Simulation summary

crystal; system; theory; distance between Pt and its nearest neighbor N in the +3 charge state [angstrom]; off-center displacement of Pt (charge state +3) [angstrom]; distance between Pt and its nearest neighbor N in the +2 charge state [angstrom]; off-center displacement of Pt (charge state +2) [angstrom]; distance between Pt and its nearest neighbor N in the +1 charge state [angstrom]; off-center displacement of Pt (charge state +1) [angstrom]
c-boron nitride; platinum replacing boron (PtB); DD-RSH-CAM; 1.84; 0.04; 1.86; 0.07; 1.85; 0.25